Calculated properties

crystal, space group, system, method, result, measured
Mo3Si4, "I4/mmm, No. 139", -, r2SCAN, volumetric mass density 6.94 g/cm³; formation energy with respect to competing phases 34 meV/atom; atomisation energy per atom 5.49 eV atom⁻¹; density of states at the Fermi level 0.24 per eV per atom, -
C3Ga2V5, "R-3m, No. 166", -, r2SCAN, volumetric mass density 6.38 g/cm³; formation energy with respect to competing phases -1 meV/atom; atomisation energy per atom 5.78 eV atom⁻¹; density of states at the Fermi level 0.51 per eV per atom, -
Tl2HfS3, P21/m, -, r2SCAN, volumetric mass density 7.29 g/cm³; formation energy with respect to competing phases -12 meV/atom; atomisation energy per atom 4.41 eV atom⁻¹, -
η-carbide CCr3Nb3, -, -, r2SCAN, volumetric mass density 7.81 g/cm³; formation energy with respect to competing phases 139 meV/atom; atomisation energy per atom 5.45 eV atom⁻¹; density of states at the Fermi level 0.19 per eV per atom, -
Zr5Sn3, P63/mcm, -, r2SCAN, volumetric mass density 7.40 g/cm³; formation energy with respect to competing phases -29 meV/atom; atomisation energy per atom 5.39 eV atom⁻¹; density of states at the Fermi level 0.48 per eV per atom, -
Ca2Li3N3Ni3, "P-62m, No. 189", -, r2SCAN, volumetric mass density 3.31 g/cm³; formation energy with respect to competing phases 50 meV/atom; atomisation energy per atom 3.91 eV atom⁻¹; density of states at the Fermi level 0.34 per eV per atom, -
ZnInAsS, R3m, -, r2SCAN+rVV10, volumetric mass density 4.97 g/cm³; formation energy with respect to competing phases 114 meV/atom; atomisation energy per atom 3.17 eV atom⁻¹, -
FePV, "Pnma, No. 62", -, r2SCAN, volumetric mass density 6.77 g/cm³; formation energy with respect to competing phases -75 meV/atom; atomisation energy per atom 4.95 eV atom⁻¹; density of states at the Fermi level 0.24 per eV per atom, -
BrCa4FN2, "R-3m, No. 166", -, r2SCAN, volumetric mass density 3.36 g/cm³; formation energy with respect to competing phases 12 meV/atom; atomisation energy per atom 4.46 eV atom⁻¹, -
Al5FeMn4, "P4/mmm, No. 123", -, r2SCAN, volumetric mass density 4.99 g/cm³; formation energy with respect to competing phases 12 meV/atom; atomisation energy per atom 3.86 eV atom⁻¹; density of states at the Fermi level 0.46 per eV per atom, -
GdCo2Ni2B, Cmm2, -, r2SCAN, volumetric mass density 9.07 g/cm³; formation energy with respect to competing phases 60 meV/atom; atomisation energy per atom 5.11 eV atom⁻¹; density of states at the Fermi level 0.78 per eV per atom, -
Os3Ti, "P63/mmc, No. 194", spin-restricted, r2SCAN, volumetric mass density 17.89 g/cm³; atomisation energy per atom 7.41 eV atom⁻¹; density of states at the Fermi level 0.855 per eV per atom, -
Na2C2O4, P21/c, -, r2SCAN, volumetric mass density 2.39 g/cm³; formation energy with respect to competing phases 22 meV/atom; atomisation energy per atom 5.24 eV atom⁻¹, -
Sn4Zr5, "P63/mcm, No. 193", -, r2SCAN, volumetric mass density 7.69 g/cm³; formation energy with respect to competing phases -38 meV/atom; atomisation energy per atom 5.23 eV atom⁻¹; density of states at the Fermi level 0.48 per eV per atom, -
HNiO2, "Cm, No. 8", -, r2SCAN+U+rVV10, volumetric mass density 4.71 g/cm³; formation energy with respect to competing phases 45 meV/atom, "HNiO2 (β): density = 4.62 g/cm³ (powder, X-ray diffraction)"
AgGaMg2Te4, "I-4, No. 82", -, r2SCAN+rVV10, volumetric mass density 4.81 g/cm³; formation energy with respect to competing phases 23 meV/atom; atomisation energy per atom 3.12 eV atom⁻¹, -